Q: What does DFT-r2SCAN give for Hf2Ir2BiSb in Pm?
A: The electron density of states mass is 0.10 m_e, the effective density of conduction states at 300 K is 8e+17 per cm³, the distance to the next conduction band is 1.07 eV, the hole mass is 0.49 m_e, the hole density of states mass is 1.4 m_e and the effective density of valence states at 300 K is 4.3e+19 per cm³.